Calculated properties

When Pt in place of Ni at the interface of NiSi(010) on Si(001) (1.69×10¹⁴ per cm²) is calculated with HSE06 (remark: an idealized interface; the same calculation in r2SCAN failed its lab check), the energy at the Ni site in the second atomic layer of NiSi relative to the main interface site is 0.00 eV and the ΔE (substituting for Ni in bulk NiSi, relative to the main interface site) is 0.55 eV.
When 4H-SiC(0001) substrate with an Mo(110) contact and interstitial fluorine at their interface (areal density 1.22 × 10¹⁴ cm⁻²) is calculated with HSE06 (remark: another sort of site lies lower; the contact is strongly strained; a lone dopant may differ; an idealized interface; the same calculation in r2SCAN failed its lab check on Si and Ge), the ΔE of the interstitial in bulk 4H-SiC, referenced to the main interface site is 4.66 eV, the relative energy of the interface interstitial (main interface site as zero) is 0.00 eV and the relative energy of an interstitial in bulk molybdenum (main interface site as zero) is 4.84 eV.
When Te in place of Ge at the interface of NiGe(001) on Ge(001) (1.03×10¹⁴ per cm²) is calculated with HSE06 (remark: the contact is strongly strained; an idealized interface; the same calculation in r2SCAN failed its lab check), the total energy with the impurity replacing Ge in the interior of Ge minus that with it at the main interface site is 2.56 eV, the energy at the substitutional site in the third Ge atomic layer relative to the main interface site is 0.75 eV, the site energy w.r.t. the main interface site (substitutional, 1st Ge atomic layer) is 0.10 eV, the energy relative to the main interface site (Ge site, third atomic layer of NiGe) is 0.00 eV and the ΔE (substituting for Ge in bulk NiGe, relative to the main interface site) is 1.28 eV.
We ran r2SCAN on type-A NiSi2(111)/Si(111) interface with Ge substituted for Si (areal density 1.95 × 10¹⁴ cm⁻²) (remark: an idealized interface; this method failed its lab check) and found that its total energy with the impurity replacing Si in the interior of Si minus that with it at the main interface site is 0.01 eV, its energy at the substitutional site in the sixth Si atomic layer relative to the main interface site is 0.01 eV, its energy at the substitutional site in the third Si atomic layer relative to the main interface site is 0.01 eV, its site energy when replacing a host atom in the second silicon atomic layer, with the main interface site taken as zero is 0.00 eV, its site energy w.r.t. the main interface site (substitutional, 1st Si atomic layer) is 0.02 eV and its total energy with the impurity replacing Si in the first atomic layer of NiSi2 minus that with it at the main interface site is 0.23 eV.
We ran r2SCAN on substitutional Sb at the SiO2/Si(110) interface, Si site, abrupt interface model (areal density 1.59 × 10¹⁴ cm⁻²) (remark: a nearly equal site gives another shift; energies inside the oxide are probably several eV too high; an idealized interface; this method failed its lab check) and found that its total energy with the impurity replacing Si in the interior of Si minus that with it at the main interface site is -0.01 eV, its E(Si site, 5th atomic layer of Si) − E(main interface site) is 0.00 eV, its energy at the substitutional site in the third Si atomic layer relative to the main interface site is 0.04 eV, its site energy when replacing a host atom in the second silicon atomic layer, with the main interface site taken as zero is 0.00 eV, its site energy w.r.t. the main interface site (substitutional, 1st Si atomic layer) is 0.98 eV and its ΔE (substituting for Si in bulk SiO2, relative to the main interface site) is 5.21 eV.
When In substituting for Si at the WSi2(110)/Si(001) interface (areal density 1.12 × 10¹⁴ cm⁻²) is calculated with r2SCAN (remark: an idealized interface; this method failed its lab check), the ΔE (substituting for Si in bulk WSi2, relative to the main interface site) is 2.21 eV.
We ran r2SCAN on interfacial tellurium impurity on silicon lattice sites, NiSi2(110) on Si(110) (areal density 1.59 × 10¹⁴ cm⁻²) (remark: an idealized interface; this method failed its lab check) and found that its ΔE (substituting for Si in bulk NiSi2, relative to the main interface site) is 1.68 eV.
When Si in place of Ga at the interface of InAs on GaSb(001) (1.33×10¹⁴ per cm²) is calculated with HSE06, the ΔE (substituting for Ga in bulk GaSb, relative to the main interface site) is 0.04 eV, the site energy w.r.t. the main interface site (substituting for Ga, 4th GaSb atomic layer) is 0.03 eV and the energy at the Ga site in the second atomic layer of GaSb relative to the main interface site is 0.00 eV.
When O substituting for As at the Pt(001)/GaAs(001) interface (areal density 1.56 × 10¹⁴ cm⁻²) is calculated with r2SCAN (remark: a lone dopant may differ; an idealized interface; this method failed its lab check on Si and Ge), the ΔE (substituting for As in bulk GaAs, relative to the main interface site) is 1.55 eV, the energy change on moving the impurity from the main interface site to the arsenic site in the eighth atomic layer of GaAs is 1.42 eV, the site energy w.r.t. the main interface site (substituting for As, 4th GaAs atomic layer) is 0.84 eV and the energy at the As site in the second atomic layer of GaAs relative to the main interface site is 0.00 eV.
We ran r2SCAN on Se replacing As or P at the interface of In0.5Ga0.5As grown on InP(001) (areal density 1.43 × 10¹⁴ cm⁻²) and found that its ΔE (substituting for P in bulk InP, relative to the main interface site) is 0.06 eV, its ΔE (replacing P in InP atomic layer 6, with respect to the main interface site) is 0.05 eV, its site energy w.r.t. the main interface site (substituting for P, 4th InP atomic layer) is 0.03 eV, its energy at the P site in the second atomic layer of InP relative to the main interface site is 0.00 eV, its total energy with the impurity replacing As in the first atomic layer of In0.5Ga0.5As minus that with it at the main interface site is 0.03 eV and its ΔE (substituting for As in bulk In0.5Ga0.5As, relative to the main interface site) is 0.00 eV.
We ran HSE06 on In substituting for Si at the MoSi2(110)/Si(001) interface (areal density 1.12 × 10¹⁴ cm⁻²) (remark: an idealized interface; the same calculation in r2SCAN failed its lab check) and found that its total energy with the impurity replacing Si in the interior of Si minus that with it at the main interface site is 1.32 eV, its energy at the substitutional site in the third Si atomic layer relative to the main interface site is 0.20 eV, its site energy w.r.t. the main interface site (substitutional, 1st Si atomic layer) is 0.00 eV and its ΔE (substituting for Si in bulk MoSi2, relative to the main interface site) is 1.96 eV.
We ran r2SCAN on Ti5Si3(0001) contact on Si0.5Ge0.5(111) with C at the Ge or Si site of the interface (areal density 1.88 × 10¹⁴ cm⁻²) (remark: another sort of site lies lower; the contact is strongly strained; a lone dopant may differ; an idealized interface; this method failed its lab check) and found that its ΔE (substituting for Ge in bulk Si0.5Ge0.5, relative to the main interface site) is 3.05 eV, its ΔE (substituting for Si in bulk Si0.5Ge0.5, relative to the main interface site) is 2.94 eV, its ΔE (replacing Si in Si0.5Ge0.5 atomic layer 6, with respect to the main interface site) is 2.85 eV, its energy relative to the main interface site (Si site, third atomic layer of Si0.5Ge0.5) is 2.67 eV, its total energy with the impurity replacing Ge in the first atomic layer of Si0.5Ge0.5 minus that with it at the main interface site is 1.97 eV and its energy at the Si site in the second atomic layer of Ti5Si3 relative to the main interface site is 0.00 eV.
When P substituting for Si at the TaSi2(10-10)/Si(001) interface (areal density 1.12 × 10¹⁴ cm⁻²) is calculated with HSE06 (remark: the contact is strongly strained; an idealized interface; the same calculation in r2SCAN failed its lab check), the total energy with the impurity replacing Si in the interior of Si minus that with it at the main interface site is 1.06 eV, the energy at the substitutional site in the third Si atomic layer relative to the main interface site is 0.53 eV, the total energy with the impurity replacing Si in the first atomic layer of TaSi2 minus that with it at the main interface site is 0.00 eV and the ΔE (substituting for Si in bulk TaSi2, relative to the main interface site) is 0.53 eV.
We ran HSE06 on In substituting for Ge or Si at the Si/Si0.75Ge0.25(001) interface (areal density 1.66 × 10¹⁴ cm⁻²) (remark: the alloy is an ordered stand-in) and found that its ΔE (substituting for Si in bulk Si0.75Ge0.25, relative to the main interface site) is 0.03 eV, its energy relative to the main interface site (Si site, third atomic layer of Si0.75Ge0.25) is 0.00 eV, its energy at the Si site in the second atomic layer of Si0.75Ge0.25 relative to the main interface site is 0.01 eV and its total energy with the impurity replacing Si in the interior of Si minus that with it at the main interface site is 0.19 eV.
When In in place of Ge or Si at the interface of Ge on Si(110) (1.59×10¹⁴ per cm²) is calculated with HSE06, the total energy with the impurity replacing Si in the interior of Si minus that with it at the main interface site is 0.44 eV, the site energy w.r.t. the main interface site (substitutional, 1st Ge atomic layer) is 0.08 eV, the site energy when replacing a host atom in the second germanium atomic layer, with the main interface site taken as zero is 0.00 eV and the total energy with the impurity replacing Ge in the interior of Ge minus that with it at the main interface site is -0.04 eV.
We ran HSE06 on the Si0.5Ge0.5/Si(111) heterojunction with S on an interfacial Ge or Si site (areal density 1.95 × 10¹⁴ cm⁻²) (remark: the alloy is an ordered stand-in) and found that its total energy with the impurity replacing Si in the interior of Si minus that with it at the main interface site is 0.08 eV, its site energy when replacing a host atom in the second silicon atomic layer, with the main interface site taken as zero is 0.00 eV and its ΔE (substituting for Si in bulk Si0.5Ge0.5, relative to the main interface site) is 0.17 eV.